* Cu2SeTe in I-42d: PET-MAD-S 1.6 (machine-learned potential) C44 16.97 GPa, maximum phonon frequency at Γ (simulation cell) 234.1 cm-1, ν_VRH 0.415, isotropic aggregate VP 3.800 km/s, aggregate shear-wave velocity VS 1.446 km/s, ΘD (elastic) 173.3 K
* InGa3N2As2 in P3m1: r2SCAN C44 33.66 GPa, ν_VRH 0.308, isotropic aggregate VP 4.956 km/s, aggregate shear-wave velocity VS 2.610 km/s, ΘD (elastic) 333.2 K
* CdHg4S2Se3 in I-4m2: PET-OMat-S (machine-learned potential) C44 22.69 GPa, ν_VRH 0.346, isotropic aggregate VP 3.049 km/s, aggregate shear-wave velocity VS 1.479 km/s, ΘD (elastic) 160.9 K
* HfRuGa in P-62m: SevenNet-l3i5 (machine-learned potential) C44 36.73 GPa, ν_VRH 0.422, isotropic aggregate VP 4.356 km/s, aggregate shear-wave velocity VS 1.602 km/s, ΘD (elastic) 213.3 K
* HfTiNbN3 in P3m1: SevenNet-0 (machine-learned potential) C44 137.3 GPa, ν_VRH 0.360, isotropic aggregate VP 6.548 km/s, aggregate shear-wave velocity VS 3.066 km/s, ΘD (elastic) 464.9 K
* Na3Ba3PBi2 in P-62m: MACE-MPA-0 (machine-learned potential) C44 20.20 GPa, ν_VRH 0.268, isotropic aggregate VP 3.224 km/s, aggregate shear-wave velocity VS 1.817 km/s, ΘD (elastic) 184.8 K
* TaZrAlO6 in P42nm: MACE-MPA-0 (machine-learned potential) C44 104.0 GPa, ν_VRH 0.282, isotropic aggregate VP 7.168 km/s, aggregate shear-wave velocity VS 3.949 km/s, ΘD (elastic) 581.0 K
* In2Ti6N in P4/mmm: PET-OMAD-S (machine-learned potential) C44 62.67 GPa, ν_VRH 0.321
* AuCs2Br7 in I4/mmm: PET-OMAD-S+D3(BJ) (machine-learned potential) C44 4.42 GPa, ν_VRH 0.302
* Al2CuAgTe4 in I-42m: LDA C44 29.85 GPa, ν_VRH 0.334, isotropic aggregate VP 4.000 km/s, aggregate shear-wave velocity VS 1.996 km/s, ΘD (elastic) 221.3 K
* Ga4BP5 in R3m: PET-OMat-S (machine-learned potential) C44 48.60 GPa, ν_VRH 0.238, Vickers hardness (empirical model) 8.095 GPa, isotropic aggregate VP 6.329 km/s, aggregate shear-wave velocity VS 3.711 km/s, ΘD (elastic) 459.3 K
* Ni2Co5Ir3 in P3m1: MACE-MPA-0 (machine-learned potential) C44 85.58 GPa, ν_VRH 0.307
* Zn5AgPt4 in P4/mmm: PET-OMAD-S (machine-learned potential) C44 69.86 GPa, ν_VRH 0.339, isotropic aggregate VP 4.085 km/s, aggregate shear-wave velocity VS 2.018 km/s, ΘD (elastic) 278.6 K
* Zn3Al4Ga in R-3m: HISS (remark: doubtful: the k-mesh, or the interpolation on it, may be too coarse) C44 54.95 GPa
* WCo2Pt in I-4m2: SevenNet-l3i5 (machine-learned potential) C44 93.48 GPa, ν_VRH 0.419, isotropic aggregate VP 4.618 km/s, aggregate shear-wave velocity VS 1.725 km/s, ΘD (elastic) 247.6 K
* YBa2S3 in P-3m1: PET-OMAD-S (machine-learned potential) C44 49.04 GPa, ν_VRH 0.267, isotropic aggregate VP 4.731 km/s, aggregate shear-wave velocity VS 2.666 km/s, ΘD (elastic) 294.6 K